DFT results

When ZrTi3O8 (Cmmm) is calculated with GFN1-xTB (tight binding), the calculated min. direct gap is 1.617 eV. When rutile vanadium dioxide (P42/mnm) (-2.4% biaxial strain in the (110) plane) is calculated with PET-OMat-S (machine-learned potential) (remark: doubtful: it relaxed to a cell whose proportions differ from the given one's by over 8%), the E_strained − E_unstrained is 21.18 meV atom⁻¹ and the average in-plane stress (tensile positive) is -14.44 GPa.